formula	space group	case	theory	remark	result
InGaZnO4	P2/m	F on O's site next to Li on Zn's site, with its cations ordered, in its lowest form at each charge	HSEsol	not checked against measurements	algebraically smallest eigenvalue of P_ij, the elastic dipole tensor, in the 0 charge state (positive if the crystal expands) -3.6 eV; middle principal value of the elastic dipole tensor P_ij at q = 0 (positive = expands the crystal) -0.5 eV; P_1 in the 0 charge state (elastic dipole principal values ordered P_1 ≥ P_2 ≥ P_3, positive for dilatation of the crystal) -0.3 eV
NbRh3	P63/mmc	r2SCAN structure	r²SCAN	-	ballistic conductance per unit area across the (0001) plane 0.809 ×10¹⁵ S/m²; ballistic conductance per unit area across the (10-10) plane 0.739 ×10¹⁵ S/m²; ballistic conductance per unit area across the (11-20) plane 0.735 ×10¹⁵ S/m²; ballistic conductance per unit area across the (10-11) plane 0.862 ×10¹⁵ S/m²
4H-SiC	-	Ti-for-Si substitution paired with H at an interstitial site, 4H polytype, charge -1, Cs symmetry, local vibrational mode: the 3rd highest of 3	PBEsol at r²SCAN's lattice	-	harmonic vibrational frequency 1225 1/cm
Si-I	-	Ag at a substitutional site, net spin 1 μB at charge 0 and 2 μB at charge -1	HISS	the spin is unsure; such values missed their lab check	emission linewidth at 0 K for hole capture by the -1 charge state 0.09 eV
monoclinic HfO2(-111) hydroxylated to 2.3 bridged and 2.3 terminal OH groups/nm²	-	surface O atom (bonded to 2 Hf, and to Hf of the adsorbate; 0.6 Å below the adsorbate-free surface's top heavy atom; one of 2 alike) beside the adsorbed product of the step O-H* + (O)2Hf(C5H5)(NMe2)* → (O)3Hf(C5H5)* + HNMe2 (earlier: HfCp(NMe2)3 binds at O-H and loses NMe2 as HNMe2, then the grafted group loses NMe2 as HNMe2 to another O-H), coverage 0.76 per nm²	PBEsol ΔSCF on r²SCAN+rVV10 geometries	its lab check passed, but had no case like this; the product may have lower forms	E_B(O 1s) (adsorbate-free surface E_vac = 0, calibrated to one experimental line) 535.77 eV; O 1s core-level shift with respect to the substrate line 0.43 eV
breakdown of Zn(C2H5)2* into Zn(C2H5)* and C2H5* on an Mo(110) surface carrying a preadsorbed F layer of 10.7 atoms per nm²	-	1.12 nm² cell	harmonic transition-state theory on r²SCAN+rVV10//rev-vdW-DF2	the same calculation in rev-vdW-DF2 missed its lab check on clean surfaces' barriers; the layer rearranges into a higher form than its reference, and a lower one may exist; an adsorbed state may be short-lived; the layer has a lower arrangement that the search missed; no saddle, as the path falls straight to the products; may be too fast, as any rise to the separated fragments isn't counted	log10 k_f(200 °C) in s⁻¹ 11.2; log10 k_f(300 °C) in s⁻¹ 11.4; log10 k_f(400 °C) in s⁻¹ 11.5
Ru(EtCp)2 adsorbed on hydroxylated monoclinic ZrO2(-111), with 4.5 bridging OH per nm²	-	coverage 0.75 per nm², intact	HSE06-D3//r²SCAN+rVV10	not checked against measurements	adsorption energy E_ads (negative = exothermic) -1.24 eV
planar-constrained hexagonal h-GaN with 25% of the cations replaced by Sc	-	clamped to the wurtzite phase's (0001) plane at +2% biaxial strain, one quasi-random Ga36Sc12N48 cell	HSE06 on r²SCAN+rVV10 geometries	this method missed its lab check	calculated band gap (counting any defect levels) 3.0 eV